DFT results

According to PET-OMat-S (machine-learned potential), TiRuFe₂O₆ (R3) (remark: without LO-TO splitting) has a highest zone-center phonon frequency of 653 cm-1.